Calculated properties

formula, space group, system, functional, remark, calculated band-gap energy [eV], experiment
KNaFe2O4, P21, -, DFT-PBE, -, 1.62, -
Na2FeO4, Cmcm, -, DFT-PBE, -, 0.97, -
TbOsSi2, Cmcm, no spin, DFT-PBE, 4f levels left out, 0.00, -
Hg3TeBr6, "P1, no. 1", -, r2SCAN+rVV10, -, 1.34, -
NbAlFeO6, "P1, no. 1", -, r2SCAN+U, -, 0.56, -
BiInK2, "I4_1cd, no. 110", -, DFT-r2SCAN, -, 0.58, -
Ba2ZnF6, Fm-3m, -, DFT-HSE06, -, 7.49, -
Os2Nb, "Cmcm, no. 63", -, DFT-r2SCAN, -, 0.00, "Os2Nb (phase not stated): band gap = 0 eV (a metal, no gap)"
MoNaRbO4, "Cc, no. 9", -, r2SCANh, -, 6.14, -
MgZnSi2P4, Pc, -, DFT-r2SCAN, -, 1.92, -
InPd3, "P6_3/mmc, no. 194", -, DFT-PBE, -, 0.00, -
HfNaCsF6, "R3, no. 146", -, DFT-HSE06, -, 8.80, -
Rb2GeSe3, "C2/m, no. 12", -, r2SCAN+rVV10, -, 1.81, -
Mo2Nb2O11, "Imm2, no. 44", -, DFT-r2SCAN, -, 2.19, -
Au2SnF8, P-1, -, DFT-HSE06, -, 3.11, -
IrB, I41md, -, DFT-PBE, -, 0.00, -
LiSc(CO3)2, R-3, -, DFT-HSE06, -, 6.01, -
Y2TcO4, Cmce, -, r2SCAN+rVV10, -, 1.20, -
orthorhombic CdKF3, -, -, DFT-r2SCAN, -, 4.11, -
AuLiSe4, "P2_1/m, no. 11", -, DFT-HSE06, -, 0.97, -
Al3LuC3, "P6_3/mmc, no. 194", -, G0W0 with spin-orbit coupling, -, 0.76, -
AgTeO3, "P2_1/m, no. 11", -, DFT-HSE06, -, 2.69, -
PbCaF6, "Fm-3m, no. 225", -, G0W0 with spin-orbit coupling, -, 8.47, -
Tl2Ge(BO3)2, R-3m, -, DFT-r2SCAN, -, 3.08, -